DFT results

LC-ωPBE-D3(BJ)/SMD//B3LYP-D4 predicts that Si–O bond rupture in Si(OH)F2-OH on reaction with H3PO4 in aqueous medium (3 extra explicit H2O, [etchant] = 1 M, associative pathway) (remark: this method missed its lab check) has a complexation free energy at 25 °C (reactant complex minus separated reactants) of 19.7 kJ/mol, a free energy of the Si–O bond-forming transition state TS1 relative to the isolated reactants at 25 °C of 38.4 kJ/mol, a G(first intermediate, adduct) − G(separated reactants) at 25 °C of 19.9 kJ/mol, a ΔG(separated reactants → adduct Int2) at 25 °C of 28.8 kJ/mol, a Gibbs free energy change for forming the third intermediate (adduct) from the isolated reactants at 25 °C of 30.1 kJ/mol and a relative Gibbs energy of TS3 (Si-O scission, 25 °C, separated reactants = 0) of 36.5 kJ/mol.